Computed values

KNi2O4 (P21/m)
functional: r2SCANh
maximum local moment m_max: 0.87 μ_B
magnetization: 0.14 T
magnetic energy difference ΔE = E_other − EFM (lowest-energy other order): 0.0 meV per magnetic atom

Ti2Pb (P63/mmc), (0001)-oriented surface
functional: r2SCAN
WF: 3.60 eV

Ba2Sr3Si7 (P-62m), (10-10)-oriented surface
functional: r2SCAN
WF: 3.04 eV

FeScGeSe5 (P-1)
functional: r2SCAN+rVV10
crystal density: 4.51 g/cm³
energy above the convex hull of competing phases: 56 meV per atom
cohesion energy: 4.13 eV atom⁻¹

YB3O6 (P-1)
functional: r2SCAN+rVV10
formation enthalpy: -3.01 eV atom⁻¹

Zr3O (P63/mmc), (0001) surface
functional: r2SCAN
surface energy: 1.12 J/m2

Pt2NiGa (I4/mmm)
functional: r2SCAN
shear modulus G: 76.3 GPa
Young modulus: 205 GPa

Nb6BeSn (Pm-3), (321)-oriented surface
functional: r2SCAN
surface energy: 1.88 J/m2

YZn4Ge2 (P63/mmc)
functional: r2SCAN
formation enthalpy: -0.27 eV atom⁻¹

CrIr2O6 (Pnnm)
functional: r2SCAN+rVV10
magnetic moment: 0.00 μ_B/atom

Li2Ni2(SO4)3 (C2/c)
functional: r2SCAN+U
maximum local moment m_max: 1.74 μ_B
magnetization: 0.00 T
magnetic energy difference ΔE = E_other − EFM (lowest-energy other order): -6 meV per magnetic atom

Sc4MoB4O3 (P-3m1)
functional: r2SCAN
magnetic moment: 0.00 μ_B/atom

CaSmNiFeO6 (Pc)
functional: r2SCAN+U
shear modulus G: 82 GPa
Young modulus: 211 GPa

Sc3RhO6 (R-3), (21-34) surface
functional: r2SCAN+rVV10
ionization potential: 4.46 eV

Ni9Ge (P4/mmm)
functional: PBEsol
crystal density: 9.29 g/cm³
energy above the convex hull of competing phases: 140 meV per atom
D(EF): 1.49 per eV per atom

Mn10Ga3Ge3 (P-62m)
functional: PBEsol
magnetic moment: 1.61 μ_B/atom